Calculated properties

Compound; Space group; System; Functional; Remark; Result; expt.
C₂₆H₁₆Se₂; P2₁/c; -; r²SCAN+D3(BJ); doubtful; electron effective mass 1.14 electron masses; -
fcc Ar; -; -; HSE06+BSE; -; "binding energy of the lowest direct exciton 2.462 eV; energy of the lowest bright exciton 7.737 eV; refractive index at 589 nm with excitons 1.397"; exciton binding energy 2.1 eV (solid, single crystal, n=1 Frenkel exciton), refractive index 1.29 (solid, 20 K)
Pd₄Cu₃Sn₂; C2/m; +2% biaxial strain in the (100) plane, other dimensions held; HISS; -; "density of states within about 0.2 eV of the Fermi level 0.212 states/eV per atom; energy relative to the unstrained cell 12.01 meV/atom; mean in-plane stress, positive in tension 5.944 GPa"; -
Na₃N; Pm3̄m; -; LDA; -; "density of states within about 0.2 eV of the Fermi level 0.667 states/eV per atom; mean Fermi velocity 1.295 10⁵ m/s; shear modulus (Hill average) 13.56 GPa; Young's modulus (Hill average) 34.70 GPa; elastic constant C11 66.48 GPa; elastic constant C12 6.10 GPa"; -
CdH₁₂TeO₉; R3; -; DD-RSH-CAM; -; calculated band gap 7.58 eV; -
Sr₃Ir; P6₃22; -; r²SCAN+rVV10; -; density of states within about 0.2 eV of the Fermi level 0.520 states/eV per atom; -
C₁₀H₄Cl₂N₄Te₄; P2₁/c; -; PET-OMat-S+D3(BJ) (machine-learned potential); doubtful: it relaxed to a cell whose proportions differ from the given one's by over 8%; formation energy 0.14 eV per atom; -
β-Li3N; P63/mmc; +3% shear strain between [11-20] and [1-100]; HSE06; -; "calculated smallest direct gap 3.365 eV; hole mass (harmonic mean over directions) 1.065 m_e; energy relative to the unstrained cell 1.137 meV/atom; shear stress 1.363 GPa"; -